First-principles data

Formula & System & Method & Remark & Lowest principal static dielectric constant & Intermediate principal component of the diagonalized static dielectric tensor & Static dielectric constant κ along the highest-permittivity principal axis \\
\hline
anatase TiO2 with 3 V for Ti and 1 Li for Ti in 16 formula units & lowest arrangement found, stress-free, space group P1, the ideal anatase cell's axes a ≤ b, single domain at 0 K and fixed strain & DFT (LDA) & the same calculation in r2SCAN+rVV10 missed its lab check; the cell is polar, so this may be a frozen ferroelectric's response & 24.5 & 57.5 & 74.2 \\